According to r2SCAN, P at infinite dilution in Nb3B2 (space group No. 127) (remark: it replaces B; with a chemical potential of -1.78 eV for the replaced atom) has a heat of solution from its element of -2.37 eV.
According to r2SCAN, the (100) surface of Pt2Al (space group Pnma) (ending in Pt over Pt and Al) has a work function of 4.69 eV.
According to r2SCAN with HSE06 band edges, Al on Zn's site in ZnAl2GeN4 (space group I-42m) has a transition level above valence band (+1/0) of 4.18 eV and a transition level below conduction band (+1/0) of 0.05 eV.
According to r2SCAN, the (1 0 0) surface of Ga7AlAs8 (space group No. 216) (top layer half a plane of Ga, then 4 As) has a tensile surface stress averaged over directions of -0.2 N/m.
According to HSE06, substitutional nitrogen on the oxygen site (N(O)) in HfTiO4 (space group No. 88) (remark: further charges may be stable) has a transition level above valence band (+3/+2) of 1.74 eV, a transition level below conduction band (+3/+2) of 3.22 eV, a transition level above valence band (+2/+1) of 1.85 eV, a transition level below conduction band (+2/+1) of 3.12 eV, a transition level above valence band (+1/-1) of 1.91 eV and a transition level below conduction band (+1/-1) of 3.06 eV.
According to r2SCAN, the (100) surface of Ni2ZnGe (space group Fm-3m) (ending in 2 Ni over ZnGe and, on the other side, ending in ZnGe over 2 Ni) has a mean surface energy of 1.78 J/m² and a mean tensile surface stress averaged over directions of 2.0 N/m.
At the HSE06 level, an aluminum–fluorine defect pair (Al(Hf)–F(i)) in monoclinic HfO2 (remark: Al_Hf–F_i(0) can rearrange into a lower defect; Al_Hf–F_i can rearrange into a lower defect; the host may rearrange around Al_Hf(+1); F_i(+1) can rearrange into a lower defect; F_i can rearrange into a lower defect) shows a binding energy (positive if they attract) (Fermi level at the host's own trapped hole's level) of 1.35 eV.
According to r2SCAN with HSE06 band edges, interstitial O in brownmillerite Sr2In2O5 (space group Ima2) (remark: further charges may be stable) has a zero phonon line (electron capture at charge -1) of 1.30 eV, a relaxation energy (electron capture at charge -1) of 1.15 eV, a mean phonon energy (electron capture at charge -1) of 44 meV, a lower bound on the Huang Rhys factor (electron capture at charge -1) of 26.3 and a classical barrier to nonradiative capture (electron capture at charge -1) of 0.00 eV.
According to HSE06, a fluorine–phosphorus defect pair (F(C)–P(C)) in 4H-SiC (remark: F_C–P_C(+4) may not be converged; shallow levels aren't counted) has a highest stable charge of 4 e.
According to r2SCAN+rVV10, the (1 0 0) surface of Sn3O4 (space group No. 14) (top layer Sn, then O, O, Sn and O) has a cleavage energy of 26.1 meV/Å² and a tensile surface stress averaged over directions of 0.0 N/m.
According to r2SCAN+rVV10 with HSE06 band edges, a tellurium vacancy (V(Te)) in Bi4GeTe7 (space group No. 164) (Wyckoff position 2d (1/3, 2/3, 0.65), most favorable growth conditions for the defect) (remark: further charges may be stable) has a formation energy with Fermi level in mid gap of 1.51 eV.
At the r2SCAN level, a neutral oxygen vacancy (V(O)) in RuNbO4 (space group No. 109) (8b lattice site, (x, y, z) = (0, 0.2, 0.74), O-rich chemical potential limit) shows a unrelaxed formation energy of 5.25 eV and a change of net moment of 0.0 μB.
At the HSE06 level, substitutional europium on the barium site (Eu(Ba)) in palmierite-type Ba3(PO4)2 (site at 0 0 0, multiplicity 3, Wyckoff letter a) shows a transition level above valence band (+1/0) of 2.33 eV and a transition level below conduction band (+1/0) of 4.67 eV.
At the r2SCAN with HSE06 band edges level, O vacancy in Ba2SrWO6 (space group C2/m) (site 8j at 0.04 0.27 0.32) (remark: further charges may be stable) shows a transition level above valence band (+2/+1) of 3.44 eV and a transition level below conduction band (+2/+1) of 0.86 eV.
According to r2SCAN+rVV10 with HSE06 band edges, substitutional lithium on the strontium site (Li(Sr)) in SrMg2Sb2 (space group No. 164) (Δμ at the growth limit of lowest defect ΔH_f) has a formation energy with Fermi level in mid gap of 0.33 eV.
According to HSE06, a lanthanum–scandium defect pair (La(Zr)–Sc(Hf)) in HfZrO4 (space group No. 7) (ordered mixed crystal) (remark: the host may rearrange around La_Zr–Sc_Hf(+2)) has a net spin moment (charge +2) of 2 μB.
According to r2SCAN, the (10-11) surface of LaCr6S8 (space group No. 148) (top layer half a plane of La, then S) has an outer atoms move out from slab middle (La) of -0.84 Å.
At the r2SCAN level, the (110) surface of Dy3InS6 (space group Pnnm) (ending in In2S3 (out of In2S4) over S, from the bulk band edges) (remark: 4f levels left out) shows an electron affinity of 5.17 eV.
At the r2SCAN level, the (001) surface of FeTi4S8 (space group C2/m) (ending in 2 S over FeTi2 and, on the other side, ending in 2 S over 2 Ti) shows a mean surface energy of 0.60 J/m² and a mean tensile surface stress averaged over directions of 0.6 N/m.
At the r2SCAN+rVV10 with HSE06 band edges level, substitutional manganese on the aluminum site (Mn(Al)) in AlSb (space group No. 216) shows a unpaired electrons (charge 0) of 4 and a unpaired electrons (charge -1) of 5.
At the r2SCAN with HSE06 band edges level, substitutional chlorine on the oxygen site (Cl(O)) in Hf3SiO8 (space group No. 121) (Wyckoff site 8i, x = 0.2, y = 0.2, z = 0.42) (remark: further charges may be stable) shows a zero phonon line (hole capture at charge 0) of 5.51 eV, a relaxation energy (hole capture at charge 0) of 0.81 eV, a mean phonon energy (hole capture at charge 0) of 76 meV, a lower bound on the Huang Rhys factor (hole capture at charge 0) of 10.7, a classical barrier to nonradiative capture (hole capture at charge 0) of 6.84 eV and an emission peak if radiative (hole capture at charge 0) of 4.70 eV.
At the r2SCAN level, the (0 0 1) surface of perovskite CaSnO3 (top layer 2 O, then O) shows a surface energy of 1.44 J/m2.
At the r2SCAN with HSE06 band edges level, substitutional nickel on the copper site (Ni(Cu)) in Cu2BeSiSe4 (space group No. 121) (Δμ at the growth limit of lowest defect ΔH_f) (remark: further charges may be stable) shows a formation energy with Fermi level in mid gap of 1.07 eV.
At the r2SCAN level, the (1 1 0) surface of AlTa7N8 (space group No. 225) (top layer half a plane of Ta, then 2 N) shows a work function of 4.21 eV.
According to r2SCAN, the (0 0 1) surface of YSi (space group No. 62) (top layer YSi, then YSi) has an outer atoms move out from slab middle (Si) of -0.15 Å and an outer atoms move out from slab middle (Y) of -0.09 Å.
According to DD-RSH-CAM, a copper self-interstitial (Cu(i)) in CuNbO3 (space group No. 14) has a transition level above valence band (+2/+1) of 2.03 eV, a transition level below conduction band (+2/+1) of 0.34 eV, a transition level above valence band (+1/0) of 2.37 eV and a transition level below conduction band (+1/0) of 0.00 eV.
According to r2SCAN, the (1 0 1) surface of mitscherlichite (K2CuCl4·2H2O) (top layer H, then Cl, from the bulk band edges) has an electron affinity of 4.23 eV.
At the HSE06 level, an indium vacancy (V(In)) in In2Te2Se (space group No. 9) (site at 0 0.09 0, multiplicity 4, Wyckoff letter a) shows a transition level above valence band (+1/-1) of 0.57 eV, a transition level below conduction band (+1/-1) of 1.12 eV, a transition level above valence band (-1/-3) of 1.54 eV and a transition level below conduction band (-1/-3) of 0.14 eV.
According to r2SCAN, Ti at infinite dilution in Cr (space group No. 229) (remark: it replaces Cr) has a heat of solution from its element of 0.64 eV, a heat of solution at saturation of 0.64 eV, a change of volume of 3.9 Å³ per solute atom and a solute moment of 0.7 μB.
At the r2SCAN level, a random mixed crystal of MgxV1−xS (x = 0.625) (space group No. 225) shows an energy of formation of -1.49 eV/atom.
At the r2SCAN+rVV10 level, C9H4N2O4Pb (space group P21/c) shows a layer ionisation energy of 4.97 eV, a layer electron affinity of 1.41 eV, a layer thickness between outermost nuclei of 12.77 Å, a layer spacing in the crystal of 12.82 Å and a shortest contact between layers of 1.72 Å.
At the r2SCAN+rVV10 with HSE06 band edges level, substitutional lithium on the magnesium site (Li(Mg)) in Mg3ZnTe4 (space group No. 215) (remark: further charges may be stable) shows a unpaired electrons (charge 0) of 1 and a unpaired electrons (charge -1) of 0.00.